Q: What does DFT-PBEsol give for MgCr5Te6Se2 [R3m]?
A: The total magnetic moment per atom is 1.14 μB per atom.

Task: estimate the DFT-r2SCAN result for Sc2V3O8(100) surface [C2/m] (9.9 Å thick film).
Answer: total magnetic moment per atom 0.38 μB per atom

Q: What does DFT-PBEsol give for Mn3ReO6(010) surface [P21/c] (10.5 Å thick film) (remark: not the ground state; doubtful: the cell isn't fully relaxed)?
A: The total magnetic moment per atom is 1.20 μB per atom.

Task: estimate the DFT-r2SCAN result for a slab model of the (11-20) surface of CoCu2Al (approximately 8 Å thick, with In on the outermost Al sites).
Answer: total magnetic moment per atom 0.40 μB per atom

Task: estimate the PBEsol+SOC result for a slab model of the (0001) surface of Ru4Co (around 11 Å thick, {111} surface in the parent cubic setting, substitutional Cu on the outermost Ru sites) (remark: doubtful).
Answer: total magnetic moment per atom 0.23 μB per atom

Task: estimate the HISS result for Hf2CoNi6 [C2/m].
Answer: total magnetic moment per atom 0.44 μB per atom

Task: estimate the rev-vdW-DF2 result for the (110) surface of VCrRuGa [F-43m] (8.4 Å film) (remark: doubtful).
Answer: total magnetic moment per atom 0.53 μB per atom

Task: estimate the DFT (LDA) result for Fe6InGaB [P-6].
Answer: total magnetic moment per atom 1.34 μB per atom

Q: What does DFT-PBEsol give for Ti2FeAl3(10-10) surface [P63/mmc] (13.1 Å thick film)?
A: The total magnetic moment per atom is 0.09 μB per atom.

Task: estimate the BLYP result for IrCo4Ni3 [P3m1].
Answer: total magnetic moment per atom 1.07 μB per atom

Q: What does DFT-PBEsol give for V8AlGe2(001) surface [C2/m] (11.2 Å thick film)?
A: The total magnetic moment per atom is 0.09 μB per atom.

Task: estimate the DFT-HSE06 result for EuFCl(100) surface [P4/nmm] (4.0 Å thick film).
Answer: total magnetic moment per atom 2.33 μB per atom

Q: What does TM give for TiCr3Te8 [R-3m]?
A: The total magnetic moment per atom is 0.61 μB per atom.

Q: What does DFT-r2SCAN give for ZnVO3(001) surface [P-1] (15.0 Å thick film)?
A: The total magnetic moment per atom is 0.20 μB per atom.

Q: What does HSEsol give for CoCu7 [P21/m]?
A: The total magnetic moment per atom is 0.25 μB per atom.

Q: What does r2SCAN+SOC give for K2VBr6 [C2/m]?
A: The total magnetic moment per atom is 0.11 μB per atom.